First-principles data

| Compound | Space group | Theory | Result |
|---|---|---|---|
| Sc2Ir5B2P | P4/mbm, #127 | r2SCAN | Re(ε) at 633 nm 14; imaginary permittivity ε″ at 633 nm 19 |
| CaHf2N3 | P63/mmc | r2SCAN | imaginary part of the dielectric constant due to interband transitions at 0.5 eV 1.0; imaginary part of the dielectric constant due to interband transitions at 0.75 eV 26; imaginary part of the dielectric constant due to interband transitions at 1 eV 12; imaginary part of the dielectric constant due to interband transitions at 1.25 eV 5.3; imaginary part of the dielectric constant due to interband transitions at 1.5 eV 4.8; imaginary part of the dielectric constant due to interband transitions at 2 eV 3.8 |
| Y2Ta2GeSi | P4mm, #99 | r2SCAN | volume-specific absorption cross-section σ_abs/V of a small sphere in H₂O (400–700 nm) 12 μm²/μm³; volume-specific absorption cross-section σ_abs/V of a small sphere in H₂O (700–1350 nm) 5.6 μm²/μm³ |
| C10H17NO | P-1, #2 | r²SCAN+rVV10 | absolute value of the nuclear quadrupole coupling constant of nitrogen 4.97 MHz; highest-frequency N NQR line 4.82 MHz |
| KPaCl6 | C2/m, #12 | HSE06 | computed band gap 4.10 eV |
| Ba3HfV2O9 | C2, #5 | HSE06 | largest absolute integrated magnetization in any V atomic sphere 0.75 μ_B |
| MnRhPt6 | P4/mmm, #123 | r2SCAN | ħω_p 4.61 eV; √⟨v_F²⟩ 3.07 ×10⁵ m/s; product of resistivity and mean free path 7.89 ×10⁻¹⁶ Ω m²; minimum plasma energy ħω_p 4.05 eV; plasma frequency along the direction where it is highest 4.87 eV; product of resistivity and electron mean free path along the most favourable axis 7.23 ×10⁻¹⁶ Ω m² |
| Rb2Sn2S5 | C2/c, #15 | r²SCAN+rVV10 | computed band gap 1.87 eV |
| ZnCrTiS4 | Imma, #74 | r2SCAN | absolute value of the nuclear quadrupole coupling constant of chromium 1.88 MHz; highest-frequency Cr NQR line 0.973 MHz; EFG tensor eigenvalue Vzz for Ti -6.28 ×10²¹ V/m²; EFG asymmetry (Ti) 0.10; absolute value of the nuclear quadrupole coupling constant of titanium 37.5 MHz; highest-frequency Ti NQR line 8.03 MHz |
| TaNb4Ni4P4 | I4/m, #87 | r2SCAN | shear modulus of elasticity 122 GPa; modulus of elasticity 310 GPa; lateral contraction ratio ν 0.28; mass density 8.76 g/cm³; K 231 GPa; universal elastic anisotropy index 0.05 |
| Ni2In-type SrF2 | P63/mmc | HSE06 | computed band gap 8.29 eV |
| Ba3HfNb4O15 | P4bm, #100 | r2SCAN | volume per atom 14.1 Å^3/atom |